Calculated properties

When Cr$_3$W$_4$ (I4/mmm, tetragonal) is calculated with DFT (r2SCAN), the bulk resistivity times mean free path along the axis where the product is largest is 30.5 ×10⁻¹⁶ Ω m².